Computed values

InGa3P2As2 [P-4m2], neutral gallium-on-indium antisite defect, supercell size: 32 atoms, reference: pure elements; MS0 (remark: doubtful: it includes the strain energy of another functional's geometry); formation enthalpy -0.4 eV